First-principles data

PBEsol+DMFT predicts that orthorhombic ordered W₀.₇₅Mo₀.₂₅N (space group Fmm2, No. 42) has a largest persistent d-electron local moment in the paramagnet of 0.091 μB, a max. instantaneous d moment of 1.709 μB and a mass enhancement m*/m of 1.037.
SCAN+rVV10 gives cubic Cs₃ScF₆ (cesium hexafluoroscandate) (space group Fm3̄m, No. 225) a formation enthalpy of -3.58 eV/atom.